First-principles data

orthorhombic TiSiO4(010) surface [Cmmm], 15.7 Å thick film / PBEsol+U / ionization potential 7.4 eV
monoclinic HfO2 [P21/c], (001) surface, 5.2 Å film / PBEsol / ionization potential 7.2 eV
trigonal ordered Ga0.75Al0.25As(11-20) surface [P3m1], 4.1 Å thick film / PBE0@PBE / ionization potential 6.3 eV
LiSrSb [Pnma], (010) surface, 4.7 Å film / LDA / ionization potential 3.5 eV
monoclinic ordered Zr0.5Ti0.5S2(010) surface [P2_1/m], 3.7 Å thick film / PBE / ionization potential 6.3 eV
cubic ZrOSe(001) surface [P2_13], 8.7 Å thick film / HSE03 / ionization potential 5.0 eV
monoclinic SnPtSe4 [P2/m], 2D sheet, 2-layer / rev-vdW-DF2 / ionization potential 5.6 eV
rhombohedral GeBi2S2Te2 [R3m], 2D sheet, number of layers: 1 / LDA (remark: doubtful) / ionization potential 5.5 eV
rutile GeO2(110) surface [P4_2/mnm], 6.3 Å thick film / HSE06@PBE / ionization potential 9.5 eV
monoclinic Al4P2AsSb(010) surface [Cm], 8.1 Å thick film / r²SCAN+rVV10 / ionization potential 5.6 eV
SrGaSiH [P3m1], (11-20) surface, 6.3 Å film / r²SCAN / ionization potential 4.0 eV
β-MgCl2 [P-3m1], 2D sheet, 2-layer / LDA / ionization potential 8.3 eV